{"compound": "Ni4CsF13", "space_group": "I-4", "method": "PBE+U", "lattice constant a [Å]": 8.702, "cell length c [Å]": 7.963}
{"compound": "AlAgAs2P2", "space_group": "C2", "system": "at 1.5 GPa", "method": "GGA-PBEsol", "lattice constant a [Å]": 10.14, "b lattice parameter [Å]": 4.289, "cell length c [Å]": 7.053, "crystallographic density D_x [g/cc]": 4.836, "nearest-neighbor distance averaged over all atoms [Å]": 2.361, "minimum distance from Al to its nearest neighbors [Å]": 2.390}
{"compound": "TiZr5N6", "space_group": "Pmmm", "method": "r²SCAN", "lattice constant a [Å]": 3.205, "b lattice parameter [Å]": 4.543, "cell length c [Å]": 9.636, "crystallographic density D_x [g/cc]": 6.959, "nearest-neighbor distance averaged over all atoms [Å]": 2.248, "minimum distance from Zr to its nearest neighbors [Å]": 2.236}
{"compound": "CdCaBr4", "space_group": "P2/m", "system": "-3% uniaxial strain along [001]", "method": "PBE+D3(BJ)", "lattice constant a [Å]": 6.362, "b lattice parameter [Å]": 4.134, "cell length c [Å]": 6.859, "crystallographic density D_x [g/cc]": 4.347, "nearest-neighbor distance averaged over all atoms [Å]": 2.812, "minimum distance from Ca to its nearest neighbors [Å]": 2.862}
{"compound": "TeSe3", "space_group": "P4/mmm", "method": "r²SCAN", "lattice constant a [Å]": 5.786, "cell length c [Å]": 2.971, "crystallographic density D_x [g/cc]": 6.087, "nearest-neighbor distance averaged over all atoms [Å]": 2.893, "minimum distance from Se to its nearest neighbors [Å]": 2.893, "longest Se bond length in the first coordination shell [Å]": 2.971}
{"compound": "VInLi4O6", "space_group": "Cm", "method": "GGA-PBEsol", "lattice constant a [Å]": 5.593, "b lattice parameter [Å]": 9.934, "cell length c [Å]": 4.968, "crystallographic density D_x [g/cc]": 3.483, "nearest-neighbor distance averaged over all atoms [Å]": 1.808, "conventional-cell β [deg]": 90.36}
{"compound": "AlGa5P6", "space_group": "P3m1", "method": "GGA-PBEsol", "lattice constant a [Å]": 3.849, "cell length c [Å]": 18.84, "crystallographic density D_x [g/cc]": 3.857, "nearest-neighbor distance averaged over all atoms [Å]": 2.355, "minimum distance from Al to its nearest neighbors [Å]": 2.359, "longest Al bond length in the first coordination shell [Å]": 2.365}
{"compound": "Pb2Sn4SSe5", "space_group": "Cm", "system": "-0.5% uniaxial strain along [001]", "method": "r²SCAN", "lattice constant a [Å]": 22.15, "b lattice parameter [Å]": 4.267, "cell length c [Å]": 7.517, "crystallographic density D_x [g/cc]": 6.514, "nearest-neighbor distance averaged over all atoms [Å]": 2.868, "minimum distance from S to its nearest neighbors [Å]": 2.708}
{"compound": "wurtzite gallium(III) antimonide", "space_group": "P6_3mc", "method": "GGA-PBEsol", "lattice constant a [Å]": 4.309, "cell length c [Å]": 7.103, "crystallographic density D_x [g/cc]": 5.569, "nearest-neighbor distance averaged over all atoms [Å]": 2.644, "observed": "GaSb (F-43m): density 5.619 g/cm³ (single crystal, 293 K)"}
{"compound": "OsGd2Li3", "space_group": "P6_3/mmc", "method": "PBE+U", "lattice constant a [Å]": 5.195, "cell length c [Å]": 10.22}
{"compound": "Co2CuBa2O5", "space_group": "Immm", "method": "PBE+U", "lattice constant a [Å]": 3.632, "b lattice parameter [Å]": 4.270, "cell length c [Å]": 18.32}
{"compound": "WVSi4", "space_group": "C2/m", "system": "+2% uniaxial strain along [010]", "method": "r²SCAN", "lattice constant a [Å]": 8.370, "b lattice parameter [Å]": 3.240, "cell length c [Å]": 6.263, "crystallographic density D_x [g/cc]": 7.319, "nearest-neighbor distance averaged over all atoms [Å]": 2.568, "minimum distance from W to its nearest neighbors [Å]": 2.611}